Simulation summary

compound & space group & system & theory & result \\
\hline
α-Al2O3 & R-3c & (Y_{Al} + C_{O}) complex, -1 charge state, S = 1/2, symmetry close to C1 & DD-PBE0 on HSE06 geometries & total aluminum spin population 0.03 electrons; total carbon spin population 0.76 electrons; total oxygen spin population 0.14 electrons; total yttrium spin population 0.07 electrons \\
wurtzite AlN & P6_3mc & (C_{N} + C_{N}) complex, q = +3, S = 1/2, approximate Cs symmetry & r2SCAN on HSE06 geometries & total aluminum spin population 0.25 electrons; total carbon spin population 0.62 electrons; total nitrogen spin population 0.14 electrons \\